First-principles data

We ran HISS on a phosphorus dopant on a hafnium site in monoclinic HfO2 (M_tot = 0 μ_B at q = +1, M_tot = 1 μ_B at q = 0, metastable state at q = 0) (remark: one charge is never the lowest (negative U); from an extrapolated curve; such values missed their lab check) and found that its ΔE_rel at q = 0, initial geometry q = +1 is 1.25 eV and its Huang–Rhys factor S for relaxation in charge state 0 from the geometry of charge state +1 is 40.